- 4H-carborundum, Cl<sub>C</sub>–F<sub>i</sub> complex, 4H polytype, charge +1, spin 1/2, on the hexagonal site of C, about C1 symmetry, nucleus: Cl with 4 Si at 2.06 to 2.55 Å and 1 F at 2.18 Å, part of the defect, 2.55 Å from the atom with the most spin: HSE quadrupole coupling eQVzz/h of ³⁵Cl -17.2 MHz, field-gradient asymmetry η 0.64, net spin on the atom (in its Voronoi cell) 0.023 electrons, net s spin on the atom (in its PAW sphere) 0.007 electrons, net p spin on the atom (in its PAW sphere) 0.005 electrons, net d spin on the atom (in its PAW sphere) 0.003 electrons